Calculated properties

1. gas-phase ion-pair formation e⁻ + GaCl(NMe2) → GaCl⁻ + NMe2⁺ (rearranged) + e⁻: r2SCAN-D4//ωB97X-D3(BJ) (remark: not checked against measurements) E_th (thermochemical, 0 K) 6.51 eV
2. gas-phase ion-pair formation e⁻ + Ti(MeCp)H3 → Ti(MeCp)H2⁺ (rearranged) + H⁻ + e⁻: B2GP-PLYP-D3(BJ)//ωB97X-D3(BJ) (remark: not checked against measurements) E_th (thermochemical, 0 K) 8.22 eV
3. gas-phase dissociative electron attachment e⁻ + MoOCl(OiPr) → MoCl(OiPr) + O⁻: CCSD(T)//ωB97X-D3(BJ) (remark: not checked against measurements; some of this molecule's thresholds have a large triples correction) E_th (thermochemical, 0 K) 5.48 eV
4. gas-phase dissociative ionization e⁻ + Co(MeCp)(chd) → Co(chd)⁺ + MeCp + 2 e⁻, chd: 1,3-cyclohexadiene: r2SCAN-D4//ωB97X-D3(BJ) (remark: not checked against measurements) E_th (thermochemical, 0 K) 10.51 eV
5. the gas-phase dissociative ionization e⁻ + GaCp3 → GaCp2 + Cp⁺ + 2 e⁻: r2SCAN-D4//ωB97X-D3(BJ) (remark: not checked against measurements) E_th (thermochemical, 0 K) 10.59 eV
6. gas-phase dissociative ionization e⁻ + Co(NH2)(iPr-amd) → Co(iPr-amd) + NH2⁺ + 2 e⁻, iPr-amd: N,N'-diisopropylacetamidinato: PBE0-D3(BJ)//ωB97X-D3(BJ) (remark: not checked against measurements) E_th (thermochemical, 0 K) 14.74 eV
7. the gas-phase ion-pair formation e⁻ + Cr(CO)5(NCMe) → Cr(CO)4(NCMe)⁻ (rearranged) + CO⁺ + e⁻, NCMe: acetonitrile: ωB97M-V//ωB97X-D3(BJ) (remark: not checked against measurements) E_th (thermochemical, 0 K) 14.55 eV
8. the gas-phase dissociative electron attachment e⁻ + Cu(acac)(thf) → Cu(acac)⁻ + THF, acac: acetylacetonato, thf: tetrahydrofuran: B2GP-PLYP-D3(BJ)//ωB97X-D3(BJ) (remark: not checked against measurements) E_th (thermochemical, 0 K) 0.68 eV
9. dissociative electron attachment to gas-phase Mo(C2H4)(CO)3 producing Mo(CO)3⁻ and C2H4: CCSD(T)//ωB97X-D3(BJ) (remark: not checked against measurements) E_th (thermochemical, 0 K) -0.10 eV
10. the gas-phase dissociative electron attachment e⁻ + WF4(NH2) → WF3(NH2) + F⁻: CCSD(T)//ωB97X-D3(BJ) (remark: not checked against measurements) E_th (thermochemical, 0 K) 1.84 eV
11. the gas-phase dissociative ionization e⁻ + Ru(vtms)(CO)4 → Ru(CO)4 + SiMe3(vinyl)⁺ + 2 e⁻, vtms: vinyltrimethylsilane: PBE0-D3(BJ)//ωB97X-D3(BJ) (remark: not checked against measurements) E_th (thermochemical, 0 K) 10.18 eV
12. gas-phase dissociative electron attachment e⁻ + Mg(iPr)2 → Mg(iPr) + iPr⁻: CCSD(T)//ωB97X-D3(BJ) (remark: not checked against measurements) E_th (thermochemical, 0 K) 2.38 eV
13. gas-phase ion-pair formation e⁻ + MnCp(CO)(CNMe) → Mn(CO)(CNMe)⁺ + Cp⁻ + e⁻, CNMe: methyl isocyanide: r2SCAN-D4//ωB97X-D3(BJ) (remark: not checked against measurements; a ground state's spin is unsure) E_th (thermochemical, 0 K) 7.74 eV
14. gas-phase ion-pair formation e⁻ + V(SiMe3)Cl3 → V(SiMe3)Cl2⁺ (rearranged) + Cl⁻ + e⁻: B2GP-PLYP-D3(BJ)//ωB97X-D3(BJ) (remark: not checked against measurements; spin-contaminated) E_th (thermochemical, 0 K) 6.33 eV
15. gas-phase dissociative electron attachment e⁻ + Mn(EtCp)(OH) → Mn(OH)⁻ + EtCp: ωB97M-V//ωB97X-D3(BJ) (remark: not checked against measurements) E_th (thermochemical, 0 K) 2.17 eV
16. gas-phase dissociative ionization e⁻ + Zr(GeH3)(NMe2)3 → Zr(GeH3)(NMe2)2 + NMe2⁺ (rearranged) + 2 e⁻: r2SCAN-D4//ωB97X-D3(BJ) (remark: not checked against measurements) E_th (thermochemical, 0 K) 9.77 eV